Simulation summary

Q: What does DFT-HSE06 give for LiNbOsPb (space group #216)?
A: The calculated bandgap is 1.0 eV.

Task: estimate the HISS result for HfTi4MoN6 (space group #123).
Answer: calculated bandgap 0.0 eV